* trigonal Cu$_{2}$GaAl$_{2}$ (P$\bar{3}$m1): LDA density of states within about 0.2 eV of the Fermi level 0.285 states/eV per atom
* trigonal TiSTe (P$\bar{3}$m1), (0001) in-plane biaxial strain of -1.5%: HSE06 calculated band gap 0.00 eV
* MoSSe (P21/m): r2SCAN+rVV10 mean distance from the Mo site to its 6 nearest neighbours 2.502 Å
* YNaSSe (Cmmm): PBEsol bulk modulus 57 GPa
* SnGe3 (Pmn21): HSE06 energy of formation 0.05 eV/atom
* RbLiSnCl6 (P312), +1.6% biaxial strain in the (0001) plane: HSE06 lattice constant a 6.692 Å, lattice constant c 7.240 Å, density 2.506 g/cm³, mean distance to the nearest neighbour 2.569 Å, shortest distance from Sn to its first shell of neighbours 2.451 Å, longest distance from Sn to its first shell of neighbours 2.451 Å
* trigonal B$_{4}$N$_{3}$As (P3m1), (0001) in-plane biaxial strain of +2.4%: GFN1-xTB (tight binding) volume 8.1 Å³/atom
* monoclinic ZrTi$_{3}$Si$_{2}$Ge$_{2}$ (Pm): r2SCAN+D3(BJ) density of states within about 0.2 eV of the Fermi level 0.349 states/eV per atom
* orthorhombic La$_{2}$OSe$_{2}$ (Ibam): HSE06 energy of formation -2.78 eV/atom
* trigonal In$_{2}$AlNSb$_{2}$ (P3m1): PET-MAD-S 1.6 (machine-learned potential) shear modulus (Hill average) 21.10 GPa, Young's modulus (Hill average) 56.34 GPa, elastic constant C11 79.34 GPa, elastic constant C12 42.86 GPa, elastic constant C13 38.97 GPa, elastic constant C33 118.6 GPa
* rutile VO$_{2}$, at 4.5 GPa: BLYP+SOC density of states within about 0.2 eV of the Fermi level 0.503 states/eV per atom, largest spin moment on one atom 1.015 μB, largest orbital moment on one atom, in size 0.023 μB
* trigonal ZrNbTiN$_{3}$ (P$\bar{3}$m1): optB86b-vdW volume 10.8 Å³/atom
* K2AgSbO4 (I-4), +1% biaxial strain in the (001) plane: DD-r2SCANH calculated band gap 3.88 eV
* HfGeO4 (Cmmm): mBJ mean electron mass 0.43 m_e
* NiAs-type PdTe: PBEsol+DMFT largest lasting moment of a d shell in the paramagnet 0.031 μB, largest instantaneous moment of a d shell 0.747 μB, mass enhancement of the quasiparticles 1.032
* cubic ZrAuIn (F$\bar{4}$3m), using the TiAuIn cell parameters: HSE06 calculated band gap 0.76 eV
* monoclinic Ca$_{3}$CoC$_{4}$ (C2/m): HSE06 bulk modulus 71 GPa
* CaMgPd2Si2 (P-3m1): GAM calculated band gap 0.00 eV
* rhombohedral Ta$_{5}$C$_{2}$Ge$_{2}$Sn (R3m): r2SCAN lowest optical phonon at the zone centre (negative if imaginary) -46.49 cm⁻¹
* tetragonal Cs$_{2}$PbCl$_{4}$Br$_{2}$ (I4/mmm): LDA energy of formation -1.57 eV/atom
* rhombohedral CdHgSeTe (R3m), (0001) in-plane biaxial strain of +3%, no out-of-plane cell relaxation: SevenNet-l3i5+D3(BJ) (machine-learned potential) energy relative to the unstrained cell 16.58 meV/atom, mean in-plane stress, positive in tension 2.603 GPa
* cubic PdCu$_{2}$Al (F$\bar{4}$3m): PET-OMat-S (machine-learned potential) volume 13.3 Å³/atom
* tetragonal Ca$_{2}$Sn$_{2}$SiP (P4mm), using the Ca$_{2}$Sn$_{2}$AsP cell parameters: HSE06 calculated band gap 0.00 eV
* cubic MnZrF$_{6}$, (001) in-plane biaxial strain of -1%: HSE06 volume 17.3 Å³/atom
* SnSi3O8 (P3): rigid-ion Morse (force field) volume 18.5 Å³/atom
* VMoC2 (R3m), on the lattice of TiMoC2: PBEsol resistivity from phonons at 300 K (in the basal plane) 31.92 μΩ cm, resistivity from phonons at 300 K (along c) 20.86 μΩ cm, electron-phonon coupling constant λ 0.505, electrons' mean free path at 300 K 4.210 nm
* tetragonal Ba$_{3}$Lu$_{2}$S$_{6}$ (I4/mmm): PBEsol energy of formation -2.09 eV/atom
* rhombohedral CdZn$_{2}$In$_{2}$O$_{6}$ (R3m), (11$\bar{2}$0) in-plane biaxial strain of +1.5%: HSE06 (remark: without LO-TO splitting) top optical phonon 684 cm-1
* hexagonal WAu$_{3}$ (P6$_{3}$/mmc): HSE06 energy of formation 0.65 eV/atom
* cubic LiNbIrTl (F$\bar{4}$3m): BLYP (remark: without LO-TO splitting) top optical phonon 338 cm-1
* orthorhombic S (C222$_{1}$), (001) in-plane biaxial strain of +1.5%, no out-of-plane cell relaxation: DD-RSH-CAM (remark: doubtful: the k-points may have missed a band edge, or a crossing of bands) calculated smallest direct gap 3.691 eV
* gamma-TiAl (P4/mmm), -1% uniaxial strain along [001]: optB88-vdW (remark: without LO-TO splitting) top optical phonon 300 cm-1